DFT results

Task: estimate the DFT (LDA) result for the (110) chalcopyrite BCuS<sub>2</sub> surface (7.1-Å-thick slab) (remark: doubtful: it includes the strain energy of another functional's geometry).
Answer: surface formation energy 0.7 J/m²

Q: What does PBE+D3 give for the (0001) surface of SrCd2As2 in P-3m1 (7.3 Å film) (remark: doubtful: it includes the strain energy of another functional's geometry)?
A: The surface formation energy is 0.7 J/m².